| Formula | Space group | Functional | Remark | Result |
|---|---|---|---|---|
| rhombohedral BiBaAsB2O7 | R3 | PBEsol | - | static dielectric constant κ 16.5 |
| tetragonal AlGaNa2O4 | I-4 | HSE06 | without LO-TO splitting | maximum zone-center phonon frequency (no LO-TO splitting) 780 cm-1 |